Q: What does DFT (LDA) give for anatase-type TiO2 with Ti-site co-doping by 3 Ta and 1 Li per 16 formula units (lowest arrangement found, stress-free, space group Pmm2, the ideal anatase cell's axes a ≤ b) (remark: the same calculation in PBEsol on the r2SCAN+rVV10 structure missed its lab check)?
A: The ε∞ along a is 6.39, the high-frequency dielectric constant along b is 6.31 and the high-frequency dielectric constant along c is 5.77.

Task: estimate the DFT-PBEsol result for rutile-phase TiO2 containing 1 Sc and 1 Sb in place of Ti atoms per 16 formula units (lowest arrangement found, stress-free, space group Fmm2, the ideal rutile cell's axes a ≤ b) (remark: the same calculation in PBEsol on the r2SCAN+rVV10 structure missed its lab check).
Answer: ε∞ along a 6.77, high-frequency dielectric constant along b 6.77 and high-frequency dielectric constant along c 7.91

Task: estimate the PBEsol on r2SCAN+rVV10 geometries result for Ba-substituted Ruddlesden-Popper Sr4Ti3O10 (4 Ba on Sr sites per 2 f.u.) (lowest arrangement found, stress-free, space group Fmm2, the ideal Ruddlesden-Popper cell's axes a ≤ b) (remark: this method missed its lab check).
Answer: ε∞ along a 5.80, high-frequency dielectric constant along b 5.80 and high-frequency dielectric constant along c 5.60

Q: What does PBEsol on r2SCAN+rVV10 geometries give for perovskite SrHfO3 with 2 Nd substituting for Sr and 1 Sr vacancy per 8 formula units (lowest arrangement found, stress-free, space group Pm, pseudocubic axes a ≤ b ≤ c) (remark: this method missed its lab check)?
A: The ε∞ along a is 4.45, the high-frequency dielectric constant along b is 4.45 and the high-frequency dielectric constant along c is 4.52.

Q: What does DFT (LDA) give for BaZrO3 (perovskite, 8 f.u. cell, 1 Ga in place of Zr, 1 F in place of O) (lowest arrangement found, stress-free, space group P1, pseudocubic axes a ≤ b ≤ c) (remark: the same calculation in PBEsol on the r2SCAN+rVV10 structure missed its lab check; its symmetry isn't settled)?
A: The ε∞ along a is 4.82, the high-frequency dielectric constant along b is 4.82 and the high-frequency dielectric constant along c is 4.78.

Task: estimate the DFT (LDA) result for anatase-type TiO2 with Ti-site co-doping by 2 Zn and 4 Sb per 12 formula units (lowest arrangement found, stress-free, space group Cc, the ideal anatase cell's axes a ≤ b) (remark: the same calculation in PBEsol on the r2SCAN+rVV10 structure missed its lab check).
Answer: ε∞ along a 5.18, high-frequency dielectric constant along b 5.21 and high-frequency dielectric constant along c 5.07